{"formula": "Ge•(Si₂Ge) dangling bond near the relaxed Si0.5Ge0.5(001)/SiO2 boundary", "case": "0.5 Å into the Si0.5Ge0.5 from interface 2, total charge 0, reaction: Ge• + NH3 → Ge-NH2 + H", "xc": "r2SCAN+rVV10", "remark": "one path at one site in one model; the bonds that change differ from those named; the released atom ends up bonded, not free; not checked against measurements", "transition-state energy, ETS, with the bare neutral dangling bond and NH3 in the gas phase as the energy zero [eV]": 0.65, "energy change from the isolated neutral dangling bond and gaseous NH3 to the final state [eV]": 0.26}
{"formula": "Ni(CH3N(CH3)CH2C(CH3)O)(dmap) adsorbed on Al-terminated Ni2Al3(10-11)", "case": "dmap: 1-dimethylamino-2-propoxide", "xc": "rev-vdW-DF2", "remark": "a bond is so stretched that an adsorbate may be little more than its pieces", "Bader charge on the adsorbate (net) [e]": -3.95, "ΔΦ upon adsorption (1 adsorbate per 1.93 nm²) [eV]": -0.95, "maximum harmonic vibrational wavenumber of the adsorbate [1/cm]": 3071}
{"formula": "antipolar orthorhombic (Pbca) HfO2 co-doped with 6.25 cat.% Sc and 3.12 cat.% Mo", "case": "σ = 0, single SQS configuration, Hf29Sc2MoO64", "xc": "r2SCAN+rVV10", "remark": "not checked against measurements", "energy relative to the polar orthorhombic Pca2_1 phase [meV per formula unit]": -16.7}
{"formula": "amorphous multicomponent oxide with In, Ga and Zn cations in a mole ratio of 1:1:2", "case": "O atom (neighbours Ga at 1.91 Å (which has 4 O), Zn at 1.94 Å (4 O), Zn at 1.99 Å (3 O), Zn at 2.13 Å (4 O); 2.28 Å from the defect) at an O vacancy (charge +2; the missing O was bonded to 1 Ga and 3 Zn; nearest metals Zn at 2.2 Å, Zn at 2.3 Å, Zn at 2.3 Å, Ga at 2.7 Å and Zn at 3.2 Å)", "xc": "HSE06 ΔSCF on r2SCAN geometries", "remark": "not checked against measurements; a learned potential made the glass; without the cell's charged background, about 0.2 eV higher per unit of positive charge", "O 1s binding energy relative to the average for oxygen in the defect-free film [eV]": 0.74}
{"formula": "hexagonal lanthanum sesquioxide", "case": "La vacancy defect neighboring a N atom occupying an O lattice site, defect charge +2, O site with CN = 4, C1 point symmetry", "xc": "PBEsol at r2SCAN's lattice", "mean separation of the defect's nitrogen atom from 2 neighbouring oxygen atoms [Å]": 1.266}
{"formula": "WSi2 (tungsten silicide)", "sg": "I4/mmm, tetragonal", "case": "unsupported 1.14-nm-thick nanosheet with (110) faces, made, 5 atomic layers thick, top surface covered by an ordered hydrogen overlayer at 5.6 atoms nm⁻², T = 300 K, current ∥ [1-10]", "xc": "RPBE on rescaled r2SCAN geometries", "remark": "not checked against measurements", "ballistic conductance per unit width [G₀/nm]": 5.86, "Sharvin conductance per unit cross section GSh/A [×10¹⁵ S/m²]": 0.396, "Sharvin conductance per unit area relative to the bulk value": 2.98, "bulk-normalized conductivity (CRTA, same τ as bulk)": 1.57, "fraction of the adsorbate-free film's ballistic conductance along the same lattice direction": 0.906}
{"formula": "RuCp2 adsorbed on AlN(0001), with three F for every four top Al atoms", "case": "molecularly adsorbed at 1.00 per nm²", "xc": "rev-vdW-DF2//r2SCAN+rVV10", "remark": "not checked against measurements; the slab has an unscreened polarization field; a bond of the surface opens", "adsorption energy (negative if bound) [eV]": -1.51}
{"formula": "clean c-TaN(100) with a distorted structure", "case": "surface Ta atom (bonded to 5 N, and to 2 C of the adsorbate; 0.6 Å below the adsorbate-free surface's top heavy atom; one of 2 alike) beside intact adsorbed benzene, at a coverage of 0.65/nm²", "xc": "PBEsol ΔSCF on r2SCAN+rVV10 geometries", "remark": "its lab check passed, but had no case like this; the thin slab distorts; the surface is metastable, as it has a lower form; the slab is probably too thin, so it may be 0.4 eV off; its calibration, in a metal, may not carry over", "BE(Ta 4f7/2) relative to the Fermi edge with single-line experimental calibration [eV]": 23.75}
{"formula": "rhombohedral LaAlO3", "sg": "R-3c", "case": "vacancy of Al next to interstitial H, charge -2, atom: Al with 6 O at 1.81 to 1.93 Å, 3.8 Å from the defect", "xc": "r2SCAN", "Al Bader charge q (ground state) [e]": 2.51, "defect-induced change in the Bader charge on aluminum [e]": -0.01}
{"formula": "C-type yttrium sesquioxide", "case": "Co atom occupying an Y lattice site, charge +2, spin 3, on the Y site with 6 O at a mean 2.28 Å, about C1 symmetry, nucleus: O with 3 Y at 2.25 to 2.35 Å, 2.85 Å from the atom with the most spin", "xc": "HSE06", "remark": "a lower, rearranged state exists", "¹⁷O Fermi contact term [MHz]": -6.63, "uniaxial hyperfine constant b of the oxygen-17 nucleus (A∥ = a + 2b) [MHz]": -20.5, "CQ(¹⁷O) [MHz]": -14.6, "EFG asymmetry parameter η": 0.06, "Voronoi atomic spin population ρ [electrons]": 0.816, "local s-channel spin population (PAW-sphere projection) [electrons]": 0.011}
{"formula": "beta-gallium sesquioxide", "sg": "C2/m, monoclinic", "case": "Ti atom occupying a Ga lattice site neighboring a F atom occupying an O lattice site, charge +1, spin 1/2, on the O site with 3 Ga at a mean 1.91 Å and the Ga site with 6 O at a mean 2.00 Å, about C1 symmetry, nucleus: O with 2 Ga at 1.83 to 1.93 Å and 1 Ti at 1.99 Å, 1.99 Å from the atom with the most spin", "xc": "HSE06", "p-orbital spin population in the atom's PAW sphere [electrons]": -0.001}
{"formula": "monoclinic ZrO2", "sg": "P21/c", "case": "Si on Zr's site next to a vacancy of O, charge -1, spin 1/2, on the O site with 3 Zr at a mean 2.09 Å, about C1 symmetry, nucleus: Zr with 6 O at 2.03 to 2.31 Å and 1 Si at 2.77 Å, 2.77 Å from the atom with the most spin", "xc": "HSE06", "remark": "the isotropic part lacks core polarization", "⁹¹Zr anisotropic hyperfine coupling constant b (A∥ = a + 2b) [MHz]": -10.0}
{"formula": "Nb on Te's site in free-standing monolayer 2H-MoTe2", "xc": "r2SCAN+rVV10", "remark": "not checked against measurements", "formation energy, neutral charge state, elemental references bcc Nb and solid Te [eV]": 3.24}
{"formula": "clean monoclinic HfO2(-111) surface", "case": "O atom (bonded to C, and to Hf of the surface; O-C 1.29 Å, O-surface Hf 2.13 Å) of intact adsorbed CoCp(CO)2, at a coverage of 0.76/nm²", "xc": "HSE06 ΔSCF on r2SCAN+rVV10 geometries", "remark": "its lab check passed, but had no case like this", "O 1s BE (vs. E_vac of the adsorbate-free surface, one-point calibration to experiment) [eV]": 536.26, "O 1s BE shift from the substrate signal [eV]": 0.77}
{"formula": "atomic Cl adsorbed on Al-terminated γ-TiAl(110) precovered with 11.0 Cl per nm²", "case": "A = 1.37 nm²", "xc": "rev-vdW-DF2", "remark": "the surface itself rearranges; the layer rearranges into a lower form than its reference; the layer has a lower arrangement that the search missed; may include a further rebuilding of the surface; the layer is metastable", "Bader charge on the adsorbate (net) [e]": -0.83, "ΔΦ (after minus before adsorption) [eV]": -0.03, "maximum harmonic vibrational wavenumber of the adsorbate [1/cm]": 250}
{"formula": "a (001) superlattice of anatase TiO2 and ZrO2", "case": "2 and 1 cation planes in turn, stress-free, space group C2/c", "xc": "r2SCAN+rVV10", "remark": "not checked against measurements", "normalized projection of the VBM onto O atoms": 0.97, "Ti character of the CBM": 0.92, "O character of the CBM": 0.07}
{"formula": "hexagonal gallium mononitride", "case": "H interstitial neighboring a Ca atom occupying a Ga lattice site, net charge 0 e", "xc": "r2SCAN", "remark": "such values missed their lab check", "initial-state N 1s core-level binding energy shift relative to the pristine crystal for an atom 0.6 Å from the defect center [eV]": 0.55, "initial-state N 1s core-level binding energy shift relative to the pristine crystal for an atom 3.1 Å from the defect center [eV]": 0.31, "initial-state N 1s core-level binding energy shift relative to the pristine crystal for an atom 3.2 Å from the defect center [eV]": -0.89, "initial-state ΔEB(N 1s) w.r.t. perfect crystal (avg. of 2 atoms at r = 3.3 Å from defect center, lower-valued of 2 site types at this r) [eV]": -0.99, "N 1s BE(defective) − BE(pristine), initial state only, 3-atom mean for the higher-valued of 2 kinds of site at 3.3 Å from the defect centre [eV]": 0.11, "initial-state N 1s core-level binding energy shift relative to the pristine crystal for an atom 3.4 Å from the defect center [eV]": 0.11}
{"formula": "4H-carborundum", "case": "Ru interstitial, M_tot = 1 μ_B at q = -1, M_tot = 0 μ_B at q = -2", "xc": "HSE06", "offset ΔQ of the potential energy curve minima for charge states -1 and -2 [amu^½ Å]": 2.88, "largest single-atom relaxation between charge states -1 and -2 [Å]": 0.32}
{"formula": "amorphous multicomponent oxide with In, Ga and Zn cations in a mole ratio of 3:1:2", "case": "In atom (bonded to 6 O; 3.05 Å from the defect) at an O vacancy with one H 3.6 Å away (charge -1; as H on metal; the missing O was bonded to 3 In and 1 Ga; the metals nearest to the vacant site are Zn at 1.5 Å, Ga at 1.6 Å, In at 2.5 Å, Zn at 2.8 Å and Zn at 3.5 Å)", "xc": "r2SCAN", "remark": "such values missed their lab check, which had only other elements; a learned potential made the glass; it may ionize in a larger cell; metals trap two of the electrons, and in HSE06 such forms are almost never as stable as charge +1", "¹¹⁵In NMR quadrupolar coupling parameter C_Q [MHz]": 262, "EFG asymmetry parameter η": 0.65}
{"formula": "OH-terminated amorphous InGaZnO4 (6.9 OH/nm²)", "case": "reaction O-Hf(C5H5)(NMe2)2* + H2O → O-Hf(C5H5)(NMe2)(OH)* + HNMe2 (co-reactant's ligand exchange; following O-H* + HfCp(NMe2)3 → O-Hf(C5H5)(NMe2)2* + HNMe2; the grafted Hf is bonded to two O of the surface), surface supercell of 1.16 nm²", "xc": "rev-vdW-DF2//r2SCAN+rVV10", "remark": "not checked against measurements; one patch of a glass that a learned potential made", "adsorption energy before reaction (negative if bound) [eV]": -0.88, "reaction energy ΔE, separated reactants → separated products [eV]": 0.50, "reaction energy at the most stable site found, from separated reactants to separated products [eV]": -0.52, "pre-desorption reaction energy, from separated reactants to adsorbed products [eV]": -1.19, "desorption energy of the gaseous product [eV]": 1.69}
{"formula": "adsorbate-free MgO(100)", "case": "band of the symmetric N-C stretch of CH3 bonded to N (one mode per cell) at the reacting site after the step SiMe3(NMe2) → SiMe3* + NMe2*, simulation cell of 1.4 nm²", "xc": "r2SCAN+rVV10", "remark": "such values missed their lab check in r2SCAN+rVV10; the product may have lower forms", "harmonic frequency ω [1/cm]": 955, "ω_harm (D in place of H) [1/cm]": 829}
{"formula": "gaseous Ge(Me-amd)2", "case": "name: bis(N,N'-dimethylacetamidinato)germanium", "xc": "PBE0-D3(BJ)//ωB97X-D3(BJ)", "remark": "not checked against measurements", "ionisation energy (vertical) [eV]": 6.93, "adiabatic ionization energy [eV]": 6.21}
{"formula": "amorphous In-Zn oxide (In:Zn = 1:2)", "case": "Zn atom (bonded to 4 O; 3.18 Å from the defect) at interstitial H (charge -1; as H on metal; nearest metals Zn at 1.6 Å, In at 1.8 Å, Zn at 2.4 Å, Zn at 2.9 Å and Zn at 3.1 Å)", "xc": "HSE06 on r2SCAN geometries", "remark": "such values missed their lab check; a learned potential made the glass; usually not the lowest form at this charge", "⁶⁷Zn NQCC (C_Q) [MHz]": 24.0}
{"formula": "chlorine-passivated Si(100)-2×1 surface with one chlorine atom on each dimer atom", "case": "etch step (*Si)2(*SiCl)SiCl + ClF(g) → (*Si)2SiClF + *SiCl2 (ClF breaking the Si-Si dimer bond), in-plane cell area of 1.18 nm²", "xc": "HSE06-D3(BJ)//r2SCAN+rVV10 with a ωB97M-V cluster correction", "remark": "r2SCAN+rVV10 missed its lab check on barriers; a lower path may exist; for an etchant aimed at that atom, though a free one may go elsewhere; the molecule's second half may instead land elsewhere or escape", "reverse activation energy [eV]": 4.40}
{"formula": "gas-phase dissociative ionization e⁻ + PMe2(OiPr) → PMe2 + OiPr⁺ (rearranged) + 2 e⁻", "xc": "ωB97M-V//ωB97X-D3(BJ)", "remark": "not checked against measurements", "Eth (thermochemical, 0 K) [eV]": 9.26}
{"formula": "vitreous TiSi2O6", "case": "one N2 molecule, at one cell's bottleneck, in a ring of 1 Ti, 7 Si and 8 O atoms, centred 1.7 Å from the nearest atom of the undisturbed glass, closest contact N to O 2.64 Å", "xc": "r2SCAN+rVV10", "remark": "not checked against measurements; a learned potential made the glass", "energy barrier for permeation from the gas phase to the highest saddle point on the most favourable path through the glass [eV]": 0.97, "activation energy for diffusion, from the most stable site to the top of the easiest path through the glass [eV]": 1.35, "ΔZPE (permeation barrier) [eV]": 0.06}
{"formula": "Nb on Hf's site near the interface of amorphous HfO2 on amorphous SiO2", "case": "0.2 Å into the amorphous HfO2 from interface 2, at a site bonded to 7 O, Fermi level at the VBM of amorphous HfO2, against bcc Nb and hcp Hf", "xc": "HISS", "remark": "one site in one model; includes a wider rearrangement of the stack; not converged with the cell's size; a hybrid's energy for a metal is a doubtful reference; not checked against measurements", "ΔHf (q = -3) [eV]": 17.79, "ΔHf (q = -4) [eV]": 24.07}
{"formula": "interstitial oxygen close to the interface of SiO2 with the (1-100) face of 4H-SiC", "case": "depth 0.1 Å in amorphous SiO2 measured from interface 2, bonds to 1 C and 2 Si in the +2 charge state and to 2 Si in the -2 state", "xc": "TASK", "remark": "one site in one model; the same calculation in HSE06 missed its lab check", "spacing of the (q/q−1) and (q+1/q) charge transition levels, U_eff = ε(q/q−1) − ε(q+1/q), at q = +1 [eV]": 0.86}
{"formula": "overall TiSi2(s) deposition reaction from TiI4(g), Si2Cl6(g) and 5 H2(g), releasing 6 HCl(g) and 4 HI(g)", "xc": "CCSD(T) with measured sublimation enthalpies and rev-vdW-DF2's formation energy of the solid", "enthalpy change of the reaction at 298 K [eV]": 6.36}
{"formula": "lone Pt ad-atom on Ir(100)", "xc": "r2SCAN+rVV10", "remark": "this method missed its lab check on barriers", "minimum activation energy for surface diffusion by hopping [eV]": 1.048, "surface exchange barrier [eV]": 1.049}
{"formula": "Si2N2O", "sg": "Cmc21", "case": "vanadium (V, which isn't a vacancy) on Si's site, charge -1, spin 1, about C1 symmetry, nucleus: Si with 1 O at 1.64 Å and 3 N at 1.67 to 1.74 Å, 3.0 Å from the atom with the most spin, mean of 2 alike", "xc": "HSE06", "Voronoi atomic spin population ρ [electrons]": 0.008, "local s-channel spin population (PAW-sphere projection) [electrons]": 0.003, "p-orbital spin population in the atom's PAW sphere [electrons]": 0.004, "integrated d spin density inside the atomic PAW sphere [electrons]": 0.002}
{"formula": "wurtzite-type ZnO with lithium substituted on 16.7% and gallium on 16.7% of the cation sites", "case": "fully relaxed, single Zn32Li8Ga8O48 SQS, single domain", "xc": "r2SCAN+rVV10", "remark": "not checked against measurements", "C11 [GPa]": 181, "C12 [GPa]": 102, "C13 [GPa]": 90, "C33 [GPa]": 181, "C44 [GPa]": 38}